DFT results

| crystal | system | method | remark | thermodynamically stable charge state with the Fermi level at the Si valence band maximum [e] | charge state of lowest formation energy at the Si conduction band minimum [e] |
|---|---|---|---|---|---|
| V_O near an interface of HfO<sub>2</sub>/SiO<sub>2</sub>/Si(001) | 4.6 Å into the amorphous HfO2 from interface 3, the second interface of SiO2 with HfO2, at a site bonded to 3 Hf | DFT-r2SCAN | one site in one model; shallow levels aren't counted; includes a wider rearrangement of the stack; a lower structure may be missing | 2 | 0.00 |